Computed values

- filled skutterudite YbCo4P12: DFT-r2SCAN occupied P 3p band centre relative to EF -5.43 eV
- La2YScP4 in P2/m: DFT-r2SCAN occupied P 3p band centre relative to EF -1.89 eV
- ordered In3.5Ga0.5Bi in C2/c: r²SCAN+rVV10 occupied Ga 4p band centre relative to EF -3.69 eV, electron occupation of the 6s subshell per bismuth atom 1.7, occupied Bi 6s band centre relative to EF -10.67 eV, electron occupation of the 6p subshell per bismuth atom 3.1, occupied Bi 6p band centre relative to EF -2.74 eV
- K3Cu2PuCl9 in C2/m: r²SCAN+U+rVV10 occupied Pu 5f band centre relative to EF -1.46 eV, electron occupation of the 3p subshell per chlorine atom 5.5, occupied Cl 3p band centre relative to EF -3.46 eV
- Y6CTe5 in C2/m: r²SCAN+rVV10 occupied Te 5p band centre relative to EF -4.14 eV
- LuPdAs in P-62m: DFT-r2SCAN occupied As 4s band centre relative to EF -12.14 eV, electron occupation of the 4p subshell per arsenic atom 3.8, occupied As 4p band centre relative to EF -4.15 eV
- HfZrInC in R3m: DFT-r2SCAN occupied In 5p band centre relative to EF -2.40 eV, electron occupation of the 2p subshell per carbon atom 3.3, occupied C 2p band centre relative to EF -3.45 eV
- Tl3Sc2PaS6 in C2/m: r²SCAN+rVV10 occupied Pa 5f band centre relative to EF -1.58 eV, electron occupation of the 3p subshell per sulfur atom 4.6, occupied S 3p band centre relative to EF -4.04 eV